Calculated properties

We ran HSE06-D3//r2SCAN+rVV10 on OH adsorbed on hydroxylated anatase TiO2(001), with 4.7 terminal OH per nm² (coverage 0.78 per nm², intact) (remark: not checked against measurements; the real surface's reconstruction is left out) and found that its electronic adsorption energy ΔE$_{ads}$, exothermic negative is -0.48 eV.
We ran RPBE on CO on Ru(0001)-(1×1)-H with H in fcc hollow sites (molecular adsorption, coverage 0.99 nm⁻²) (remark: not checked against measurements) and found that its electronic adsorption energy ΔE$_{ads}$, exothermic negative is -0.50 eV.
When the CH$_{4}$/monoclinic HfO$_{2}$($\bar{1}$11) adsorption system, bare surface (molecular adsorption, coverage 0.76 nm⁻²) is calculated with HSE06-D3//r2SCAN+rVV10, the electronic adsorption energy ΔE$_{ads}$, exothermic negative is -0.31 eV.
When H2O adsorbed on amorphous SiO2 with 4.1 F per nm² (coverage 0.69 per nm², intact) is calculated with ωB97M-V//r2SCAN+rVV10 (remark: not checked against measurements; one small patch, and a learned potential made the glass; the surface is metastable, as it has a lower form), the electronic adsorption energy ΔE$_{ads}$, exothermic negative is -0.37 eV.
When NH$_{2}$(ads) on clean Ti(0001) (molecular adsorption, coverage 0.84 nm⁻²) is calculated with RPBE (remark: the same calculation in r2SCAN+rVV10 missed its lab check; the slab's magnetism is unchecked; at best metastable, as a reacted form is lower in r2SCAN+rVV10), the electronic adsorption energy ΔE$_{ads}$, exothermic negative is -3.67 eV.
When MeNH2 adsorbed on Si(100)-(2×1), with one Cl on each dimer atom (molecular adsorption, coverage 0.85 nm⁻²) is calculated with rev-vdW-DF2//r2SCAN+rVV10 (remark: not checked against measurements), the electronic adsorption energy ΔE$_{ads}$, exothermic negative is -0.38 eV.
We ran RPBE-D3//r2SCAN+rVV10 on HF adsorbed on bare amorphous Al2O3 (coverage 0.90 per nm², intact) (remark: not checked against measurements; one small patch, and a learned potential made the glass; at best metastable, as a reacted form is lower in r2SCAN+rVV10) and found that its electronic adsorption energy ΔE$_{ads}$, exothermic negative is -0.79 eV.
When SiHF3 adsorbed on Mo(321) is calculated with r2SCAN+rVV10//rev-vdW-DF2 (remark: the same calculation in rev-vdW-DF2 missed its lab check; some starts fell apart, so it may be short-lived), the adsorbate binding energy (negative = attractive) is -0.56 eV and the formation energy taking HF(g), SiH$_{4}$(g) and H$_{2}$(g) as reference states is -4.71 eV.
We ran optB88-vdW//rev-vdW-DF2 on SiBr$_{4}$(ads) on hex. MoSi$_{2}$(10$\bar{1}$1) (Si-term.) (remark: the same calculation in rev-vdW-DF2 missed its lab check) and found that its adsorbate binding energy (negative = attractive) is -0.66 eV and its formation energy taking HBr(g), SiH$_{4}$(g) and H$_{2}$(g) as reference states is -3.74 eV.
We ran r2SCAN+rVV10//rev-vdW-DF2 on CH$_{3}$NH$_{2}$(ads) on β-Mo$_{2}$N(001) (Mo/N-term.) (remark: the same calculation in rev-vdW-DF2 missed its lab check) and found that its adsorbate binding energy (negative = attractive) is -1.57 eV and its formation energy taking CH$_{4}$(g), NH$_{3}$(g) and H$_{2}$(g) as reference states is -0.42 eV.
When NH$_{3}$/AlN(10$\bar{1}$0)-(NH$_{2}$,H) with one NH$_{2}$ on every top Al and one H on every top N (molecular adsorption, coverage 1.08 nm⁻²) is calculated with r2SCAN+rVV10 (remark: not checked against measurements), the electronic adsorption energy ΔE$_{ads}$, exothermic negative is -0.36 eV.
We ran ωB97M-V//r2SCAN+rVV10 on HfCp(NMe2)3 adsorbed on fluorinated monoclinic ZrO2(-111), with 18.0 F per nm² (molecular adsorption, coverage 0.75 nm⁻²) (remark: not checked against measurements; the surface is metastable, as it has a lower form; a bond of the surface opens) and found that its electronic adsorption energy ΔE$_{ads}$, exothermic negative is -1.86 eV.
When H2O adsorbed on bare InP(110) (coverage 0.68 per nm², intact) is calculated with r2SCAN+rVV10 (remark: this method missed its lab check), the electronic adsorption energy ΔE$_{ads}$, exothermic negative is -0.99 eV.
When TiCl4 adsorbed on bare zinc-blende ZnS(110) (molecular adsorption, coverage 0.82 nm⁻²) is calculated with r2SCAN+rVV10 (remark: this method missed its lab check), the electronic adsorption energy ΔE$_{ads}$, exothermic negative is -0.83 eV.
We ran rev-vdW-DF2 on atomic O adsorbed on Ir(111), with a quarter layer of O in fcc hollows (2×2) (θ = 0.98 nm⁻²) (remark: not checked against measurements) and found that its electronic adsorption energy ΔE$_{ads}$, exothermic negative is -4.69 eV and its adsorption energy relative to ½ O$_{2}$ is -1.61 eV.
When SiH3(NMe2) adsorbed on β-Si3N4(0001) with 6.0 OH and 6.0 NH per nm² (coverage 0.67 per nm², intact) is calculated with RPBE-D3//r2SCAN+rVV10 (remark: not checked against measurements; the surface is metastable, as it has a lower form), the electronic adsorption energy ΔE$_{ads}$, exothermic negative is -0.65 eV.
We ran r2SCAN+rVV10 on InCl3 adsorbed on TiN(111), with a full layer of NH in the places of the next N (coverage 1.08 per nm², intact) (remark: not checked against measurements; an idealized termination; counts from the monomer, though the vapour can be largely dimers) and found that its electronic adsorption energy ΔE$_{ads}$, exothermic negative is -1.89 eV.
We ran RPBE//rev-vdW-DF2 on TaI$_{4}$ on N-terminated ε-TaN(10$\bar{1}$1) (remark: the same calculation in rev-vdW-DF2 missed its lab check; some starts fell apart, so it may be short-lived) and found that its adsorbate binding energy (negative = attractive) is -3.37 eV and its energy of formation from Ta(s), HI(g) and H$_{2}$(g) is -5.54 eV.
We ran r2SCAN+rVV10//rev-vdW-DF2 on RhCl(CO)$_{2}$ on Rh(111) with 6.0 preadsorbed NH per nm² (supercell area of 1.01 nm²) (remark: the same calculation in rev-vdW-DF2 missed its lab check on clean surfaces; the layer rearranges into a higher form than its reference, and a lower one may exist; the slab's lower magnetic state isn't used) and found that its adsorbate binding energy (negative = attractive) is -3.60 eV and its change in adsorbate binding energy from the clean surface (positive = weakened, negative = strengthened) is 0.54 eV.
When SiF$_{3}$CH$_{3}$* on Si-terminated PtSi(011) (setting with b < a < c) is calculated with RPBE//rev-vdW-DF2 (remark: the same calculation in rev-vdW-DF2 missed its lab check), the adsorbate binding energy (negative = attractive) is 0.13 eV and the ΔE$_{f}$ [CH$_{4}$(g)/SiH$_{4}$(g)/HF(g)/H$_{2}$(g) reference] is -3.24 eV.
We ran rev-vdW-DF2 on AlH$_{3}$ surface species on a RuAl(100) slab with aluminum termination (remark: this method missed its lab check) and found that its adsorbate binding energy (negative = attractive) is -2.41 eV and its energy of formation from Al(s) and H$_{2}$(g) is -1.03 eV.
When imidazole adsorbed on 4H-SiC(0001), with one OH on each top Si atom (coverage 1.02 per nm², intact) is calculated with rev-vdW-DF2//r2SCAN+rVV10 (remark: not checked against measurements; an idealized termination), the electronic adsorption energy ΔE$_{ads}$, exothermic negative is -0.46 eV.
We ran HSE06-D3//r2SCAN+rVV10 on octafluorocyclobutane adsorbed on a free monolayer of MoS2 (coverage 0.72 per nm², intact) (remark: not checked against measurements) and found that its electronic adsorption energy ΔE$_{ads}$, exothermic negative is -0.32 eV.
When hydroxylated β-Ga$_{2}$O$_{3}$(010) (5.8 terminal + 5.8 bridging OH per nm²) with adsorbed HF (molecular adsorption, coverage 0.73 nm⁻²) is calculated with RPA@PBEsol//r2SCAN+rVV10 (remark: not checked against measurements; at best metastable, as a reacted form is lower in r2SCAN+rVV10), the electronic adsorption energy ΔE$_{ads}$, exothermic negative is -0.63 eV.
When adsorbed NH$_{3}$ on Ni/Si-terminated NiSi(111) is calculated with optB88-vdW//rev-vdW-DF2 (remark: the same calculation in rev-vdW-DF2 missed its lab check), the adsorbate binding energy (negative = attractive) is -1.13 eV.
We ran RPBE on SiH3(OH) adsorbed on bare Cu(111) (coverage 1.14 per nm², intact) (remark: the same calculation in r2SCAN+rVV10 missed its lab check; at best metastable, as a reacted form is lower in r2SCAN+rVV10) and found that its electronic adsorption energy ΔE$_{ads}$, exothermic negative is -0.03 eV.
When Cu(hfac)2 adsorbed on Al-terminated θ-CuAl2(001) (hfac: hexafluoroacetylacetonate) is calculated with optB88-vdW//rev-vdW-DF2 (remark: the same calculation in rev-vdW-DF2 missed its lab check), the adsorbate binding energy (negative = attractive) is -6.59 eV and the reaction energy of formation from solid copper and the gases H$_{2}$O, CH$_{4}$, HF and H$_{2}$ is 13.35 eV.
When O adatom on OH/H-terminated Ge(100)-(2×1) (one of each per dimer, all OH on the same side of the row) (θ = 0.78 nm⁻²) is calculated with r2SCAN+rVV10 (remark: not checked against measurements; a bond of the surface opens), the electronic adsorption energy ΔE$_{ads}$, exothermic negative is -5.56 eV and the adsorption energy relative to ½ O$_{2}$ is -2.72 eV.
When CH$_{2}$CHOH_ads on cobalt (0001) is calculated with r2SCAN+rVV10//rev-vdW-DF2 (remark: the same calculation in rev-vdW-DF2 missed its lab check), the adsorbate binding energy (negative = attractive) is -1.26 eV and the formation energy taking CH$_{4}$(g), H$_{2}$O(g) and H$_{2}$(g) as reference states is 2.02 eV.